Formula, Symmetry, Case, Functional, Result, measured
δ-Al₃FeSi₂, "Pbcn, No. 60", -, DFT (r2SCAN), mass density 3.76 g cm⁻³; ΔE vs. competing phases 16 meV/atom; cohesion energy 4.28 eV per atom; Fermi-level density of states 0.29 per eV per atom, -
SrTi7Ta8C16, P-1, -, DFT-PBEsol, mass density 9.85 g cm⁻³; ΔE vs. competing phases 153 meV/atom; Fermi-level density of states 0.29 per eV per atom, -
AgSb2As, P4mm, -, DFT (r2SCAN), mass density 7.28 g cm⁻³; ΔE vs. competing phases 129 meV/atom; cohesion energy 2.58 eV per atom; Fermi-level density of states 0.35 per eV per atom, -
Ga₃O₁₄Si₂Sr₃Ta, "P321, No. 150", -, r2SCAN+rVV10, mass density 5.16 g cm⁻³; ΔE vs. competing phases -21 meV/atom; cohesion energy 6.11 eV per atom, "density 5.12 g/cm³ (langasite type, single crystal, 298 K)"
CuKTe₂, "P4/nmm, No. 129", -, DFT (r2SCAN), mass density 5.07 g cm⁻³; ΔE vs. competing phases 14 meV/atom; cohesion energy 2.90 eV per atom; Fermi-level density of states 0.38 per eV per atom, -
O₃₂VZr₁₅, "P1, No. 1", -, DFT (r2SCAN), mass density 5.72 g cm⁻³; ΔE vs. competing phases 19 meV/atom; cohesion energy 7.42 eV per atom, -
FeO₄RhZn, "Imma, No. 74", -, r2SCAN+U, mass density 6.29 g cm⁻³; ΔE vs. competing phases -3 meV/atom, -
CTa₂Te₂, "P-3m1, No. 164", -, DFT (LDA), mass density 11.18 g cm⁻³; Fermi-level density of states 0.16 per eV per atom, -
zinkosite (O₄SZn), -, -, DFT (r2SCAN), mass density 3.92 g cm⁻³; ΔE vs. competing phases -50 meV/atom; cohesion energy 4.16 eV per atom, "density 3.883 g/cm³ (zinkosite, 298 K), cohesive energy 2389 kJ/mol (enthalpy of atomisation at 298.15 K)"
Sc₃Se₂Te₂, "C2/m, No. 12", -, r2SCAN+rVV10, mass density 5.19 g cm⁻³; ΔE vs. competing phases 15 meV/atom; cohesion energy 5.00 eV per atom; Fermi-level density of states 0.32 per eV per atom, -
AlMo₄Se₈, "F-43m, No. 216", -, DFT (r2SCAN), mass density 6.43 g cm⁻³; ΔE vs. competing phases 8 meV/atom; cohesion energy 4.31 eV per atom, -
CGe₂₀Sc₂₂, "I4mm, No. 107", no spin, DFT (r2SCAN), mass density 5.02 g cm⁻³; cohesion energy 4.91 eV per atom; Fermi-level density of states 0.546 per eV per atom, -